* bare InP (110) substrate, surface In atom (bonded to 3 P, and to N of the adsorbate; 0.3 Å below the adsorbate-free surface's top heavy atom) beside intact adsorbed HfCp(NMe2)3, 0.68 nm⁻² coverage: r2SCAN+rVV10 minimum bond distance r$_{min}$(In–P) 2.53 Å, In-P bond length (max) 2.60 Å, distance from surface In to the bonded N atom of the adsorbate 2.30 Å